According to r2SCAN+rVV10, tetragonal Cs2NaYBr6 (space group I4/m, no. 87) has a formation energy from the elements of -2.11 eV atom⁻¹.